Computed values

formula; space group; case; theory; remark; result
orthorhombic Zr2TiIr2In3; No. 38; (010) surface, 6.4 Å film; HISS; -; DOS within ~0.2 eV of EF 0.690 states/eV per atom
tetragonal NiAu2; No. 139; (110) surface, 6.0 Å film; DFT (PBEsol); doubtful; DOS within ~0.2 eV of EF 1.463 states/eV per atom
tetragonal V5Ir4Pt; No. 123; (101) surface, 10.7 Å film; vdW-DF3-opt1; -; DOS within ~0.2 eV of EF 1.001 states/eV per atom
Y2Pt6Si; R-3m; (0001) surface, 5.8 Å film; hybrid DFT (HSE06); -; DOS within ~0.2 eV of EF 0.470 states/eV per atom
orthorhombic ScGa; No. 63; -; WC; -; "DOS within ~0.2 eV of EF 0.865 states/eV per atom; mean carrier speed at the Fermi energy 3.042 10⁵ m/s"
tetragonal ScNi2P2; No. 139; -; HSE03; -; DOS within ~0.2 eV of EF 0.222 states/eV per atom
monoclinic Pd6Au5Ag; No. 10; (001) surface, 6.9 Å film; hybrid DFT (HSE06); -; DOS within ~0.2 eV of EF 0.424 states/eV per atom
cubic ScIrCoSn; No. 216; (110) surface, 8.9 Å film; DFT (r2SCAN); -; "DOS within ~0.2 eV of EF 0.351 states/eV per atom; spin polarization near the Fermi level 17.44 %; largest atomic spin magnetic moment 1.499 μ_B"
tetragonal Ti5In4Ga; No. 123; (110) surface, 4.1 Å film; DFT (r2SCAN); -; DOS within ~0.2 eV of EF 2.062 states/eV per atom
MoCo2Pt; -; (100)-oriented film, about 7 Å thick, with Ni for the outermost Co; DFT (r2SCAN); -; "DOS within ~0.2 eV of EF 0.923 states/eV per atom; spin polarization near the Fermi level -3.56 %; largest atomic spin magnetic moment 1.755 μ_B"
tetragonal RuIr2Cu2Al4; No. 119; (100) surface, 8.1 Å film; HSE12s; -; DOS within ~0.2 eV of EF 0.343 states/eV per atom
hexagonal Zr2CoGa3; No. 194; (10-10) surface, 9.0 Å film; hybrid DFT (HSE06); -; DOS within ~0.2 eV of EF 0.602 states/eV per atom
tetragonal MgPt5Ag2; No. 139; (100) surface, 3.9 Å film; vdW-DF3-opt1; -; DOS within ~0.2 eV of EF 1.141 states/eV per atom
orthorhombic MgScPt; No. 62; (001) surface, 8.3 Å film; DFT-LDA; -; DOS within ~0.2 eV of EF 0.741 states/eV per atom
Nb3MoRu2; -; (010)-oriented film, about 13 Å thick ({110} on the underlying cubic axes), with Rh for the outermost Ru; BLYP; -; DOS within ~0.2 eV of EF 0.773 states/eV per atom
Mg3Si2; -; (100)-oriented film, about 8 Å thick; DFT (PBEsol); -; DOS within ~0.2 eV of EF 0.291 states/eV per atom
PtAl4Si; R-3m; (10-10) surface, 3.7 Å film; hybrid DFT (HSE06); -; DOS within ~0.2 eV of EF 0.273 states/eV per atom
BaAg2; P6/mmm; (11-20) surface, 9.6 Å film; r2SCAN+SOC; doubtful; DOS within ~0.2 eV of EF 0.447 states/eV per atom
Ta7Rh6; R-3m; (10-11) surface, 8.8 Å film; MVS; -; DOS within ~0.2 eV of EF 1.029 states/eV per atom
tetragonal Sc3BiTe2; No. 139; (110) surface, 11.7 Å film; hybrid DFT (HSE06); -; DOS within ~0.2 eV of EF 0.506 states/eV per atom
orthorhombic MgCoAs; No. 62; (110) surface, 6.7 Å film; DFT (PBEsol); -; "DOS within ~0.2 eV of EF 0.758 states/eV per atom; spin polarization near the Fermi level -20.83 %; largest atomic spin magnetic moment 0.966 μ_B"
tetragonal Pt2Ni; No. 139; (001) surface, 11.0 Å film; rVV10; -; "DOS within ~0.2 eV of EF 1.300 states/eV per atom; spin polarization near the Fermi level -51.03 %; largest atomic spin magnetic moment 0.933 μ_B; atomic orbital magnetic moment (most magnetic element) 0.019 μ_B"
tetragonal Ir2Rh; No. 139; -; EV93; -; "DOS within ~0.2 eV of EF 1.023 states/eV per atom; mean carrier speed at the Fermi energy 6.008 10⁵ m/s"
RhZn; -; (110) film, about 10 Å thick, with Au for the outermost Rh; hybrid DFT (HSE06); doubtful; DOS within ~0.2 eV of EF 0.320 states/eV per atom
trigonal Ag5Cu4; No. 157; (10-10) surface, 12.4 Å film; DFT (r2SCAN); -; DOS within ~0.2 eV of EF 0.280 states/eV per atom
PtPdZn4; -; (100)-oriented film, about 8 Å thick (on the ordered crystal's own axes); DFT (PBEsol); -; DOS within ~0.2 eV of EF 0.311 states/eV per atom
Ca3YZr2N6; C2/m; (010) surface, 5.0 Å film; DFT-LDA; -; DOS within ~0.2 eV of EF 0.607 states/eV per atom
tetragonal Hf3Nb2C3N2; No. 139; -; hybrid DFT (HSE06); -; DOS within ~0.2 eV of EF 0.269 states/eV per atom
monoclinic NiNb2S4Se2; No. 12; free-standing 2D crystal, 2 layers; HSE03; -; DOS within ~0.2 eV of EF 0.150 states/eV per atom
BaLaAl2Ge2; P-3m1; -; hybrid DFT (HSE06); -; DOS within ~0.2 eV of EF 0.338 states/eV per atom
orthorhombic AgCuAu2Sn2; No. 71; (001) surface, 13.5 Å film; LDA (VWN); doubtful; DOS within ~0.2 eV of EF 0.382 states/eV per atom
HfNbSn2S8; Pm; sheet, 1 layer; r2SCAN+SOC; -; DOS within ~0.2 eV of EF 0.348 states/eV per atom